Computed values

compound  case  functional  remark  result
reaction Cu(P(CH3)3)(Cp)* → Cu(Cp)* + P(CH3)3* on Al-terminated θ-CuAl2(001) precovered with 16.4 H per nm²  A = 1.83 nm²  rev-vdW-DF2  this method missed its lab check on clean surfaces' barriers; the surface itself rearranges; the layer rearranges into a higher form than its reference, and a lower one may exist; may include a further rebuilding of the surface  activation energy from the adsorbed reactant 0.43 eV; transition-state energy referenced to the vapor-phase reactant -0.48 eV; change in transition-state energy from the clean surface, with both energies relative to the gas 0.93 eV
reaction HI* → H* + I* on Rh(111) precovered with 1.9 (Cp) per nm²  A = 1.57 nm²  rev-vdW-DF2  this method missed its lab check on clean surfaces' barriers; the saddle is mainly another motion than the bond's breaking  activation energy from the adsorbed reactant 0.04 eV; reverse activation barrier from the separately adsorbed products 2.12 eV
elementary step *Si2Cl6 → *SiCl2SiCl3 + *Cl on the Ni/Si-terminated (010) facet of NiSi in the cell setting with b < a < c  -  r²SCAN+rVV10//rev-vdW-DF2  the same calculation in rev-vdW-DF2 missed its lab check; DFT didn't follow the whole path  activation energy from the adsorbed reactant 0.25 eV; transition-state energy referenced to the vapor-phase reactant -0.39 eV
MoO2I2* dissociation to MoOI2* + O* on CO/Mo(110) with 10.7 CO species/nm²  A = 1.12 nm²  rev-vdW-DF2  this method missed its lab check on clean surfaces' barriers; the layer rearranges into a higher form than its reference, and a lower one may exist; the saddle has no imaginary mode on a rigid slab  activation energy from the adsorbed reactant 0.77 eV
elementary step CH3CH2OH* → CH2CH2OH* + H* on O-covered Ru(0001) with 9.8 preadsorbed O atoms per nm²  A = 1.02 nm²  rev-vdW-DF2  this method missed its lab check on clean surfaces' barriers  activation energy from the adsorbed reactant 0.95 eV; reverse activation barrier from the separately adsorbed products 0.31 eV; change in transition-state energy from the clean surface, with both energies relative to the gas 0.03 eV
reaction NiCp(NO)* → Ni(NO)* + (Cp)* on Al/Ni-terminated NiAl(110) precovered with 4.3 C2H5 per nm²  A = 0.94 nm²  RPBE//rev-vdW-DF2  the layer rearranges into a higher form than its reference, and a lower one may exist; a lower path may have been missed; only an estimate, as no saddle converged; the reactant is unbound in this method, so this means little  activation energy from the adsorbed reactant 2.04 eV
HCOOH(ads) → HCOO(ads) + H(ads) on acetylacetonate-covered Ir(111) (1.9 ligands/nm²)  1.61 nm² cell, acac: acetylacetonate  r²SCAN+rVV10//rev-vdW-DF2  the same calculation in rev-vdW-DF2 missed its lab check on clean surfaces' barriers  activation energy from the adsorbed reactant 0.43 eV; reverse activation barrier from the separately adsorbed products 1.26 eV
the reaction Mo(N(CH3)2)2* → Mo(N(CH3)2)* + N(CH3)2* on Mo/Si-terminated tetragonal MoSi2(110)  -  optB88-vdW//rev-vdW-DF2  the same calculation in rev-vdW-DF2 missed its lab check  activation energy from the adsorbed reactant 1.51 eV
decomposition of chemisorbed or physisorbed AlHF to surface-bound AlH and F on Al/Ru-terminated RuAl(110)  -  optB88-vdW//rev-vdW-DF2  the same calculation in rev-vdW-DF2 missed its lab check; the top lies below the separated reactants or products  activation energy from the adsorbed reactant 1.31 eV
reaction CCCC* → 2 C2* on Sc/Si-terminated ScSi(010) (axes c < a < b)  -  rev-vdW-DF2  this method missed its lab check  activation energy from the adsorbed reactant 0.71 eV
surface reaction Hf(HCl)(NH)Cl2_ads → Hf(NH)Cl2_ads + HCl_ads at the Hf/N-terminated (100) surface of HfN  -  RPBE//rev-vdW-DF2  freeing the products takes more than this barrier; a reactant or product has no intact minimum; further bonds break past the saddle  activation energy from the adsorbed reactant 0.01 eV
the reaction Si(CH3)2(OC(CF3)(CHC(CF3)(O)))* → Si(CH3)(OC(CF3)(CHC(CF3)(O)))* + CH3* on Cu(111)  -  optB88-vdW//rev-vdW-DF2  the same calculation in rev-vdW-DF2 missed its lab check  activation energy from the adsorbed reactant 1.13 eV